First-principles data

Q: What does PBEsol on r²SCAN+rVV10 geometries give for perovskite SrHfO3 with 1 Sr replaced by Na and 1 O by F in a supercell of 8 formula units (lowest in energy of the configurations tested, no applied stress, space group Pm, referred to pseudocubic axes a ≤ b ≤ c) (remark: not checked against measurements)?
A: The mean Born dynamical charge of fluorine in the a direction is -1.07 e, the average Born effective charge of F along the b axis is -2.65 e and the site-averaged BEC of F along c is -1.08 e.